Computed values

interstitial C at the Σ11 (113)[1-10] symmetric tilt grain boundary in L12 Al3Sc, A = 1.11 nm² per solute; RPBE (remark: not checked against measurements); E_seg at the most stable site, relative to a bulk Al₃Sc interstitial site (negative = bound): -0.37 eV
interstitial O at the coincidence interface of Al3Sc(111) with Si-terminated 3C-SiC(111), Γ = 1/1.16 atoms/nm², 4:13 interface supercell, twisted by 13.9°, SiC lattice strained 4.1% and 4.1%; RPBE (remark: not checked against measurements; an idealized interface, with no sites tried inside the SiC); E_seg at the most stable site, relative to a bulk Al₃Sc interstitial site (negative = bound): -1.28 eV
interstitial N at the coincidence interface of Al3Sc(111) with N-terminated WC-type TaN(0001), Γ = 1/0.87 atoms/nm², 1:4 interface supercell, twisted by 0°, TaN lattice strained -1.6% and -1.6%; GGA-PBEsol (remark: not checked against measurements; an idealized interface, with no sites tried inside the TaN); E_seg at the most stable site, relative to a bulk Al₃Sc interstitial site (negative = bound): -0.08 eV
interstitial H atom at the TiN(111)/Al₃Sc(111) coincidence interface with N termination on the TiN side, Γ = 1/0.87 atoms/nm², 1:4 interface supercell, twisted by 0°, TiN lattice strained -3.4% and -3.4%; RPBE (remark: not checked against measurements; an idealized interface, with no sites tried inside the TiN); E_seg at the most stable site, relative to a bulk Al₃Sc interstitial site (negative = bound): -0.78 eV
interstitial N at the coincidence interface of Al3Sc(111) with two sheets of graphene, one solute in every 0.87 nm², 3:16 surface cells coincident, 30° twist, graphene lattice strained by 1.8% and 1.8%; rev-vdW-DF2 (remark: not checked against measurements; an idealized interface, with no sites tried inside the graphene); E_seg at the most stable site, relative to a bulk Al₃Sc interstitial site (negative = bound): -0.61 eV